{"formula": "Cs3F7Ti", "sg": "No. 127", "case": "face: (0 0 1)", "xc": "r²SCAN+rVV10", "share of the equilibrium shape on {001} [%]": 0.0}
{"formula": "BiInO6Sr2", "sg": "No. 14", "xc": "r²SCAN", "magnetic moment [μB/atom]": 0.00}
{"formula": "AlCo2Pa", "sg": "No. 225", "xc": "r²SCAN", "largest atomic moment [μB]": 1.32, "magnetisation [T]": 0.37, "size of the spin polarisation at Fermi level [%]": 68, "lead of parallel spins over the best other order [meV per magnetic atom]": 137}
{"formula": "La9O20", "sg": "No. 8", "xc": "r²SCAN", "density [g/cm³]": 5.80, "energy above competing phases [meV/atom]": 47, "cohesive energy [eV/atom]": 6.06}